DFT results

compound, symmetry, system, functional, energy of a vacancy of O in a face [eV]
FeBi3Sr2O12, P-31m, element: O, r2SCAN, -0.77
KBaScPoO6, P4/nmm, -, r2SCAN, 0.56
KMnO5P, Pna2_1, element: O, r2SCAN+U, 0.88
ZrV4O12, R-3, element: O, r2SCAN+U, 2.74
MoNi2O6, Pbcn, -, r2SCAN+U, -0.24
barium metatantalate (BaTa2O6), P-31m, "element: O, face: (0 0 1)", r2SCAN, 5.89
V3CeCa3NaO13, P2_1, -, r2SCAN+U, 4.08
SrLa15Ni8O32, P1, "element: O, face: (0 0 1)", r2SCAN+U, 3.09
Ba4PbZn2Ge3O14, P21, element: O, r2SCAN, 1.34
nickel(III) oxide (Ni2O3), R-3, element: O, r2SCAN+U, 1.27
hexagonal barium cobaltite, -, element: O, r2SCAN+U, 1.60
K2BaV2P4O16, C2/m, -, r2SCAN+U, 4.53
MoSb2O8, P21, element: O, r2SCAN, 1.69
VTaSiO7, P2_13, element: O, r2SCAN, 3.11
Ti23CrO48, Cm, element: O, r2SCAN+U, 3.32
NiVO4, C2/c, element: O, r2SCAN+U, -0.47
FeLiSb2O7, C222_1, element: O, r2SCAN+U, 1.49
WTl2O6, P321, element: O, r2SCAN+U, -0.45
perovskite-type VCdO3, -, element: O, r2SCAN+U, 3.71
K2PbZnO4, P2/c, element: O, r2SCAN, 1.44
TiNi2Si2O8, P2_1, element: O, r2SCAN+U, 4.82
SrNiO3, Pnma, element: O, r2SCAN+U, 1.51
W3MnO12, P-1, element: O, r2SCAN+U, -0.39
Fe2LuO5, P2_1/c, element: O, r2SCAN+U, 0.61